{"formula": "monoclinic HfO2", "sg": "P21/c", "case": "Ti on Hf's site next to interstitial N, charge 0, spin 1/2, about C1 symmetry, nucleus: Hf with 6 O at 2.03 to 2.25 Å and 1 N at 2.24 Å, 2.24 Å from the atom with the most spin", "xc": "PBEsol on HSE06 geometries", "remark": "hardly checked against measurements for such a metal; this charge is never the stable one; the isotropic part lacks core polarization", "isotropic ¹⁷⁷Hf hyperfine coupling a [MHz]": 18.4, "axial ¹⁷⁷Hf hyperfine coupling b (A∥ = a + 2b) [MHz]": 2.19}